1. tetragonal Al$_{2}$SiTe (I-42d): SevenNet-0 (machine-learned potential) formation enthalpy -0.17 eV atom⁻¹
2. V3Fe2 (P4/mmm), (101) surface, 11.2 Å film: r2SCAN (remark: doubtful: two programs disagree under PBEsol) spin polarization near the Fermi level 4.98 %
3. tetragonal N$_{4}$TaZr$_{4}$ (I4/m): HSE06 N(E) within ~0.2 eV of E$_{F}$ 0.223 states/eV per atom
4. SbSeCl (P21/m), sheet, 3 layers: rVV10 average nearest-neighbor distance 2.813 Å, thickness between the outermost atoms 15.56 Å, average interlayer spacing 6.070 Å
5. Al$_{5}$Cu, (110)-oriented slab, approx. thickness: 9 Å, orientation: {111} (parent cubic basis), substitution: Mg for outermost Al: HSE06 WF 3.74 eV
6. tetragonal IrO$_{2}$ (P4$_{2}$/mnm), P$_{Ir}$ center, 1 in every 8 substituted: PET-OMat-S (machine-learned potential) substitutional energy -1.43 eV
7. tetragonal ordered Si$_{0.5}$Ge$_{0.5}$ (P4$_{1}$22), (001) facet, H-terminated 12.5 Å slab: PBEsol VBM depth below vacuum 4.75 eV
8. cubic PuRh$_{3}$ (Pm-3m), (111) facet, 4.5 Å thick: SOGGA (remark: doubtful: it includes the strain energy of another functional's geometry) E$_{surf}$ 2.26 J m-2
9. Pt2Se3Te (P1), neutral Pt vacancy (next to 4 Se and 2 Te), 36-atom cell: rVV10 N(E) within ~0.4 eV of E$_{F}$ 0.381 states/eV per atom
10. tetragonal Al$_{5}$CuRh$_{4}$ (P4/mmm), (110) facet, 8.4 Å thick: HSE06 WF 4.70 eV
11. orthorhombic SiTaV (Pnma), (001) facet, 3.9 Å thick: HSE06 (remark: doubtful: it includes the strain energy of another functional's geometry) E$_{surf}$ 3.11 J m-2
12. thortveitite (Sc2Si2O7) (C2/m): WC calculated largest spacing between adjacent energy levels near the Fermi level 4.381 eV, calculated gap between the highest occupied and lowest unoccupied levels 4.381 eV